{"compound": "glassy InGaZnO4", "system": "Ga atom (bonded to 4 O; 3.84 Å from the defect) at interstitial H (charge +1; as a hydroxyl; nearest metals Ga at 2.4 Å, Zn at 2.5 Å, In at 2.7 Å, Ga at 2.8 Å and In at 3.1 Å)", "method": "HSE06 on r²SCAN geometries", "remark": "such values missed their lab check; a learned potential made the glass", "C_Q(⁷¹Ga) [MHz]": -17.2}